According to r2SCAN+rVV10, the etch step COF2(g) → COF (on 1 Ga and 1 N) + F (on 1 Ga) (COF2 breaking its C-F bond) on adsorbate-free GaN(10-10) (0.99 nm² cell) (remark: not checked against measurements; the path starts from an adduct) has an adsorption energy before reaction (negative if bound) of -2.22 eV. According to r2SCAN meta-GGA, an O atom (bonded to 1 In and 2 Ga at 1.82 to 2.07 Å) in amorphous phase of In-Ga-Zn-O with 1:4:1 cation stoichiometry (defect-free, quenched sample 1) (remark: such values missed their lab check; a learned potential made the glass) has a quadrupole coupling C_Q of ¹⁷O of 6.41 MHz and a field-gradient asymmetry η of 0.41. At the RPBE//rev-vdW-DF2 level, the reaction Ni(iPr-amd)2* → Ni(CH3CH(CH3)NC(CH2)NCH(CH3)CH3)(iPr-amd)* + H* on Ni/Si-terminated NiSi(111) precovered with 2.6 Si per nm² (1.54 nm² cell, iPr-amd: N,N'-diisopropylacetamidinate) shows an energy of the transition state relative to the gas-phase reactant of 2.21 eV. According to B3LYP-D4/C-PCM, the first transition state in the aqueous cleavage of the Si-N bond of Si(OH)3-N(SiH3)2 (a cluster model of silicon nitride) by HF2⁻ with NH4⁺ (3 further explicit waters, etchant at 1 mol/L, its parts already together, associative path; at this point: Si-F forms and H transfer) has a Si-N distance (bond to the leaving group) of 1.725 Å, a magnitude of the imaginary frequency of 130 cm-1, a Si-F distance (forming bond) of 2.310 Å and an angle between the forming bond and the bond to the leaving group of 81 degrees. According to transition-state theory on r2SCAN+rVV10 (no better than guessing on published processes), the initial uptake of methoxo(methyl)bis(methylcyclopentadienyl)hafnium after the inhibitor pyridine (100 Pa; a full layer wherever it stays) on bare Cu(111) vs. a-SiO$_2$ (4.1 OH/nm²) (precursor at 10 Pa) (remark: this method missed its lab check on sticking probabilities; first steps on ideal surfaces, not a film's selectivity; one patch of a glass that a learned potential made; the limits are for a further step that takes 1 s or no time; the reference surface relaxed to a lower form; the slab has a lower form; this approach missed its lab check on selectivity; uptake on Cu(111) may be too low) has a lower limit of log10 of the uptake rate on Cu(111) over that on SiO2 (350 °C) of -4.3 and a upper limit of log10 of the uptake rate on Cu(111) over that on SiO2 (350 °C) of 0.0. According to r2SCAN on HSE06 geometries, an indium vacancy paired with titanium on the indium site (V$_{\mathrm{In}}$–Ti$_{\mathrm{In}}$) in c-indium oxide (charge -1, spin 1/2, on the In site with 6 O at a mean 2.18 Å and the In site with 6 O at a mean 2.19 Å, about C1 symmetry, nucleus: O with 3 In at 2.11 to 2.12 Å, 3.04 Å from the atom with the most spin) (remark: this charge is never the stable one) has a quadrupole coupling eQVzz/h of ¹⁷O of 2.34 MHz and a net spin on the atom (in its Voronoi cell) of 0.082 electrons. According to CCSD(T)//ωB97X-D3(BJ), the gas-phase reaction RuO4 + HOSiH2OSiH2OH → RuO3(OSiH2OSiH2OH)(OH) (second reactant: a molecular model of a pair of neighbouring silanols; surface modeled: silica) (remark: not checked against measurements; a proton relay through the neighboring OH wasn't searched, and can be far lower) has an activation enthalpy at 298 K (from separated reactants, singlet path) of 102.7 kJ/mol. At the PBEsol ΔSCF on r2SCAN+rVV10 geometries level, a C atom (in C9H17HfN2O3; bonded to 3 H and N; one of 4 alike) of the adsorbed product of the step O-Hf(C5H5)(NMe2)2* + O3 → O-Hf(NMe2)2(C5H5O3)* (earlier: HfCp(NMe2)3 binds at O-H and loses NMe2 as HNMe2) on hydroxylated monoclinic HfO$_2$(-111) surface (2.3 terminal OH/nm², 2.3 bridging OH/nm²) (coverage 0.76 per nm²) (remark: its lab check passed, but had no case like this; the product may have lower forms) shows a core-level C 1s binding energy (from the vacuum level of the adsorbate-free surface, calibrated to one measured line) of 290.01 eV.